DFT results

- near-interface O vacancy in SiO₂/Si(111), a-SiO₂ side, 5.6 Å from interface 2, site with 2 Si nearest neighbors: r²SCAN (remark: one site in one model; shallow levels aren't counted) charge state stable for all Fermi levels in the Si band gap 0.00 e